Computed values

LiMg7 in No. 187, +0.5% (0001) biaxial strain
functional: PBEsol
(0001) out-of-plane strain: -0.198 %

ZrCo6Ge3Si3 in P-6m2, +2.4% biaxial strain in the (0001) plane
functional: r2SCAN
(0001) out-of-plane strain: -1.284 %

Cu3VSeS3 in No. 160, +2.25% (0001) biaxial strain
functional: r2SCAN
(0001) out-of-plane strain: -1.818 %

V2CO in No. 166, -3% (0001) biaxial strain
functional: PBEsol
(0001) out-of-plane strain: 2.479 %

Mg4S2SeTe in No. 156, -1.5% (0001) biaxial strain
functional: PBE
(0001) out-of-plane strain: 1.132 %

Ir5B4 in No. 194, +2% (0001) biaxial strain
functional: PBEsol
(0001) out-of-plane strain: -3.002 %

In4AlP3As2 in No. 160, -0.8% (0001) biaxial strain
functional: PBE
(0001) out-of-plane strain: 0.435 %

ordered AlP0.25As0.75 in No. 160, +3% (0001) biaxial strain
functional: PBEsol
(0001) out-of-plane strain: -1.522 %

rhenium trioxide in No. 182, -1.5% (0001) biaxial strain
functional: PBEsol
(0001) out-of-plane strain: 1.089 %

ordered CdS0.5Se0.5 in No. 160, +1% (0001) biaxial strain
functional: PBE
(0001) out-of-plane strain: -0.828 %

Sc2Ge2Te5 in P-3m1, -2.4% biaxial strain in the (0001) plane
functional: rev-vdW-DF2
(0001) out-of-plane strain: 1.688 %

YLuO3 in No. 156, +1.2% (0001) biaxial strain
functional: PBE
(0001) out-of-plane strain: -1.269 %

Ga6N3P2As in No. 156, +1.2% (0001) biaxial strain
functional: r2SCAN
(0001) out-of-plane strain: -0.559 %

CuNi3In2 in No. 187, +1% (0001) biaxial strain
functional: PBEsol
remark: doubtful
(0001) out-of-plane strain: -0.603 %

GaSc3O6 in No. 146, -0.5% (0001) biaxial strain
functional: r2SCAN
(0001) out-of-plane strain: 0.459 %

HgCd2Zn2S5 in No. 160, +3% (0001) biaxial strain
functional: PBE
(0001) out-of-plane strain: -2.129 %

Sn4SSe5Te2 in P3m1, +2% biaxial strain in the (0001) plane
functional: PBE+D3(BJ)
(0001) out-of-plane strain: -2.329 %

MoSSe in No. 156, -3% (0001) biaxial strain
functional: PBE+D3(BJ)
(0001) out-of-plane strain: 1.169 %

ordered Sc0.5Ga0.5N in No. 166, +1% (0001) biaxial strain
functional: PBEsol
(0001) out-of-plane strain: -0.480 %

WMoSeTe3 in No. 156, +2.4% (0001) biaxial strain
functional: rev-vdW-DF2
(0001) out-of-plane strain: -1.184 %

NbWS2Se2 in No. 156, -1.6% (0001) biaxial strain
functional: PBE+D3(BJ)
(0001) out-of-plane strain: 0.452 %

BiSb3Te6 in No. 160, -3% (0001) biaxial strain
functional: PBE+D3(BJ)
(0001) out-of-plane strain: 3.228 %

SnSi4C5 in R3m, +3% biaxial strain in the (0001) plane
functional: PBE
(0001) out-of-plane strain: -0.656 %

6H-ZnS in P63mc, -1.5% biaxial strain in the (0001) plane
functional: PBE
(0001) out-of-plane strain: 0.912 %

ordered W0.5Mo0.5Te2 in No. 187, -0.8% (0001) biaxial strain
functional: rev-vdW-DF2
(0001) out-of-plane strain: 0.394 %

GeSb2Se2Te2 in No. 166, +3% (0001) biaxial strain
functional: r2SCAN
(0001) out-of-plane strain: -3.202 %

SnPtSe4 in No. 164, +0.75% (0001) biaxial strain
functional: rVV10
(0001) out-of-plane strain: -1.241 %

MgSc7 in No. 187, +2.4% (0001) biaxial strain
functional: LDA
(0001) out-of-plane strain: -1.304 %

Cd4Zn2S3Se3 in No. 156, +1.5% (0001) biaxial strain
functional: PBE
(0001) out-of-plane strain: -1.094 %

ordered Ba0.5Sr0.5O in No. 166, -1.5% (0001) biaxial strain
functional: PBE
(0001) out-of-plane strain: 1.007 %

In4PAs3 in R3m, +3% biaxial strain in the (0001) plane
functional: PBEsol
(0001) out-of-plane strain: -1.771 %

CuPt-ordered InGaAs2 in R3m, +2.4% biaxial strain in the (0001) plane
functional: PBEsol
(0001) out-of-plane strain: -1.291 %